First-principles data

1. YNi2Si2(100) (I4/mmm, no. 139), 6.0 Å thick film: PW91 theoretical bandgap 0.0 eV
2. GeSiO4 (Pmn21), (100) surface, 8.4 Å film: DFT (PBEsol) theoretical bandgap 1.1 eV